Simulation summary

ZrNbMo2Si2 [Pmn21] / PET-MAD-S 1.6 (machine-learned potential) / mean atomic volume: 16.2 Å³ per atom